Simulation summary

ScZn3AlO6 (R3m, #160), at 1.5 GPa / DFT-LDA / mean electron mass: 0.34 electron masses